Calculated properties

compound & system & method & d$_{min}$(C_molecule–Ru_surface) [angstrom] & height of the precursor's Ru relative to the undisturbed layer's topmost non-H atom [angstrom] & Bader charge of the adsorbate [e] \\
\hline
Ru(0001) surface covered by a quarter monolayer of oxygen on hcp sites in a (2×2) pattern & bis(ethylcyclopentadienyl)ruthenium adsorbed on a full inhibitor layer of (dimethylamino)trimethylsilane (bound by SiMe3(NMe2) → SiC3H9* + C2H6N*; 1.1 per nm²), less one molecule per cell,, surface cell area 1.76 nm² & r2SCAN+rVV10 & 2.42 & 0.7 & 0.08 \\